Compound; System; Functional; Remark; Core-level Hf 4f7/2 binding energy (from the vacuum level of the adsorbate-free surface, calibrated to one measured line) [eV]
monoclinic HfO2(-111) hydroxylated to 2.3 bridged and 2.3 terminal OH groups/nm²; "surface Hf atom (bonded to 6 O, and to O of the adsorbate; 1.6 Å below the adsorbate-free surface's top heavy atom) beside intact adsorbed SiMe3(OEt), areal coverage of 0.76 per square nanometer"; r2SCAN ΔSCF on r2SCAN+rVV10 geometries; "its lab check passed, but had no case like this; its calibration, in a metal, may not carry over; less sure for a transition metal in a compound"; 21.65
low-cristobalite SiO2 (101) facet terminated by single silanols at 4.9/nm²; "Hf atom (in C13H17Hf; bonded to 11 C, and to O of the surface) of the adsorbed product of the step O-H* + Hf(MeCp)2Me(OMe) → O-Hf(MeCp)2Me* + MeOH, areal coverage of 0.61 per square nanometer"; r2SCAN ΔSCF on r2SCAN+rVV10 geometries; "its lab check passed, but had no case like this; its calibration, in a metal, may not carry over; the product may have lower forms; less sure for a transition metal in a compound"; 21.33
bare α-Al2O3(0001); "Hf atom (in C9H24HfN3; bonded to 3 N, and to 3 O of the surface) of the adsorbed product of the step Hf(NEtMe)4 → Hf(NEtMe)3* + NEtMe*, coverage 0.73 per nm²"; r2SCAN ΔSCF on r2SCAN+rVV10 geometries; "its lab check passed, but had no case like this; its calibration, in a metal, may not carry over; the product may have lower forms; less sure, as electrons probably drifted into a level that the hole pulls down; less sure for a transition metal in a compound"; 21.65
bare GaAs (110) substrate; Hf atom (bonded to 4 Cl, and to 2 As and Ga of the surface) of intact adsorbed HfCl4, areal coverage of 0.74 per square nanometer; r2SCAN ΔSCF on r2SCAN+rVV10 geometries; "its lab check passed, but had no case like this; its calibration, in a metal, may not carry over; less sure, as electrons probably drifted into a level that the hole pulls down; less sure for a transition metal in a compound"; 22.17